Calculated properties

* Mg3 Pt4 Zn1 (I4/mmm, tetragonal): r2SCAN+SOC average DOS within approximately ±0.4 eV of the Fermi level 0.233 states/eV per atom
* C1 Si2 (I-4m2, tetragonal), neutral V_Si defect (next to 2 C), 54-atom cell: HSE06 average DOS within approximately ±0.4 eV of the Fermi level 0.089 states/eV per atom